First-principles data

formula, space group, method, density ρ [g cm⁻³], E_compound − E_competing phases [meV atom⁻¹], E_coh per atom [eV atom⁻¹], N(EF) [per eV per atom]
YFe3, Pm-3m, r²SCAN, 6.76, 435, 4.11, 0.56
LaYB4C4, No. 83, r²SCAN, 4.84, 21, 6.84, 0.18